Calculated properties

[Stillinger-Weber (force field)] ZnCd2HgS4 (space group P-42m): shear modulus (Hill average) = 32.87 GPa, Young's modulus (Hill average) = 84.58 GPa, highest zone-centre vibration of the computed cell = 413.9 cm⁻¹, energy of mixing from Cd3HgS4 and Zn3HgS4 in the P-43m structure = 12.47 meV/atom, Poisson's ratio (Hill average) = 0.287, longitudinal speed of sound in a polycrystal = 4.495 km/s